RbLaSn2O6 (P4/mmm), +1.5% biaxial strain in the (100) plane, other dimensions held by HSE06@PBE -> calculated min. direct gap 3.101 eV
rhombohedral Ru₂CoNiSi₈ (No. 160) by GGA-PBEsol -> density of states within about 0.4 eV of the Fermi energy 0.361 states/eV per atom
trigonal Sc₂GaN₃ (No. 164), -0.8% strain applied along the [112̄0] axis by PET-MAD-S 1.6 (machine-learned potential) -> V/N 10.6 Å3/atom
monoclinic TiVO₄ (No. 7) by MACE-MPA-0 (machine-learned potential) -> bulk elastic modulus 154 GPa
trigonal InGaAlN₃ (No. 156), +3.6% strain applied along the [0001] axis by PW91 -> calculated min. direct gap 0.301 eV
monoclinic Ag₃Cu₃Sn₂ (No. 6) by RPBE -> density of states within about 0.2 eV of the Fermi energy 0.295 states/eV per atom
monoclinic Mn₂YNbO₆ (No. 9) by r2SCAN meta-GGA -> largest on-site spin moment 4.486 μ_B
cubic K₄SnS₄ (No. 215) by PET-MAD-S 1.6 (machine-learned potential) -> formation energy -1.18 eV atom⁻¹